Within r2SCAN on r2SCAN+rVV10 geometries, a C atom (bonded to 3 F and C; C-F 1.35 to 1.36 Å, C-C 1.49 Å) of intact adsorbed hexafluoroacetylacetone (enol) on NH-terminated TiN(111) (1 ML of NH on the sites of the next N layer) (1.08 nm⁻² coverage) (remark: an idealized termination; a bond of the surface opens) is found to have a Bader charge of C (ground state) of 1.72 e, a Bader charge of C (with the core hole, counting its charge) of 0.72 e and an adsorbate's gain of Bader electrons with the core hole (which overstates the charge transfer) of 0.55.